With LDA, we obtain for GeBiSb3S7 (space group P3m1) (at 2 GPa) a volume per atom of 22 Å³/atom.
Calculations on Sc2Ge2S5 (space group P-3m1) with HSE06 yield a calculated band gap of 1.4 eV.
With rVV10, we obtain for Pb1 S1 Se1 Sn1 (space group No. 26) a conduction-band effective mass of 0.20 mₑ.
Calculations on potassium tantalum niobium oxide (K<sub>3</sub>TaNb<sub>2</sub>O<sub>9</sub>) (space group No. 38) (+1.5% biaxial strain in the (100) plane) with PBE0@PBE yield a calculated band gap of 4.8 eV.